Calculated properties

| formula | symmetry | functional | ε1 at 633 nm | imaginary part of the dielectric constant at a wavelength of 633 nm |
|---|---|---|---|---|
| Mn2AuS4 | Fd-3m | DFT (r2SCAN) | 5.4 | 8.2 |